Computed values

r2SCAN+SOC predicts that the (10-10) surface of hexagonal Au5Ag (space group P-62m) (17.2 Å thick film) (remark: doubtful: it includes the strain energy of another functional's geometry) has a surface energy σ of 1.12 J/m².